Simulation summary

Ta3Mo (P4/mmm), -2.25% biaxial strain in the (001) plane / PET-OMAD-S (machine-learned potential) (remark: without LO-TO splitting) / highest phonon wavenumber at q = 0 (without LO–TO splitting): 219 1/cm
Be2ZnCdO4 (Pm, No. 6), -1% strain applied along the [100] axis / HSE06@PBE / calculated minimum direct energy gap: 3.084 eV
aluminum arsenide / GGA-PBE / crystallographic density Dx: 3.592 g/cc / average nearest-neighbor distance: 2.482 Å / unit-cell parameter a: 5.733 Å / mean distance between the arsenic site and the 4 closest atoms: 2.482 Å [measured: density 3.731 g/cm³ (cubic, single crystal), a = 5.661 Å (zincblende, 298 K)]
tetragonal perovskite BTO, (001) plane strained biaxially by +1% / GGA-PBE / lowest ω_opt(Γ) (< 0 if imaginary): -193.5 1/cm